| Crystal | Symmetry | Case | Functional | Result |
|---|---|---|---|---|
| lithium tantalum oxide (Li2TaO3) | C2/m, monoclinic | Imm2 site ordering | r2SCAN | density of states N(E) averaged over approximately E_F ± 0.4 eV 0.173 states/eV per atom; E − E(C2/m ordering) -5.006 meV per atom |
| NbMnAl intermetallic | P63/mmc, hexagonal | spin-unpolarized | HSE06 | density of states N(E) averaged over approximately E_F ± 0.4 eV 0.722 states/eV per atom; energy relative to the FM-initialized state 2408 meV per Mn atom |
| hafnium titanium silicide (HfTi2Si3) | P-1, triclinic | - | SCAN | density of states N(E) averaged over approximately E_F ± 0.4 eV 0.398 states/eV per atom |
| AuSbAs | P213, cubic | - | PBEsol | density of states N(E) averaged over approximately E_F ± 0.4 eV 0.395 states/eV per atom; modulus of rigidity (Hill average) 29.45 GPa; VRH-averaged elastic modulus E 80.14 GPa; elastic modulus C11 150.3 GPa; elastic modulus C12 68.65 GPa; elastic modulus C44 23.61 GPa |
| InBi | C2/m | - | r2SCAN | density of states N(E) averaged over approximately E_F ± 0.4 eV 0.407 states/eV per atom |
| Ir3Cd7 intermetallic | Im-3m, cubic | - | PBEsol | density of states N(E) averaged over approximately E_F ± 0.4 eV 0.501 states/eV per atom |
| vanadium molybdenum oxide (VMo2O8) | P-3m1, trigonal | - | r²SCAN+rVV10 | density of states N(E) averaged over approximately E_F ± 0.4 eV 0.208 states/eV per atom; DOS spin polarization near E_F 99.20 %; highest spin magnetic moment among all atomic sites 0.906 μ_B |
| Fe3Ir8 intermetallic | C2/m, monoclinic | - | HSE06 | density of states N(E) averaged over approximately E_F ± 0.4 eV 0.482 states/eV per atom; DOS spin polarization near E_F 5.19 %; highest spin magnetic moment among all atomic sites 3.513 μ_B |